Computed values

## MgCd2S2Se [P3m1, trigonal]
DFT (PBE) results
E_form: -0.87 eV atom⁻¹

## ordered AlAs0.5Sb0.5 [P-4m2, tetragonal]
DFT (r2SCAN) results
E_form: -0.41 eV atom⁻¹

## Pb2Hg2Mn [Fmmm, orthorhombic]
MACE-MPA-0 (machine-learned potential) results
E_form: 0.20 eV atom⁻¹

## Sn4Ni3PbO12 [Im-3, cubic]
PBE+U results
E_form: -1.70 eV atom⁻¹